Computed values

noncentrosymmetric orthorhombic Pca2₁ polymorph of HfO₂, epitaxial constraint: polar phase (011), biaxial strain -2%, orientation chosen by lowest energy for this phase / r²SCAN+rVV10 (remark: not checked against measurements) / film energy relative to the polar orthorhombic phase (Pca2_1) film: 0.0 meV per formula unit
germanium-doped tetragonal-phase Hf₀.₅Zr₀.₅O₂ (P42/nmc), doping level 6.25% of cation sites, epitaxial constraint: polar phase (111), biaxial strain -1%, orientation of lowest energy for this phase, 1 SQS, Hf₁₅Zr₁₅Ge₂O₆₄ / LDA (remark: the same calculation in r2SCAN+rVV10 missed its lab check; the tetragonal cell is distorted, and is tetragonal only on average) / film energy relative to the polar orthorhombic phase (Pca2_1) film: -14.0 meV per formula unit